First-principles data

1. Co4Pt3Cu5 in Pmm2: DFT (r2SCAN) electronic density of states near the Fermi level (within about 0.4 eV) 0.689 states/eV per atom, spin polarisation in the vicinity of the Fermi level -48.76 %, maximum site-projected spin moment 2.121 μB
2. InGaAsN in Pmm2: DFT (PBE) electronic density of states near the Fermi level (within about 0.4 eV) 0.246 states/eV per atom, enthalpy of mixing ΔH_mix from the P-4m2 end members InGaN2 and InGaAs2 236.8 meV/atom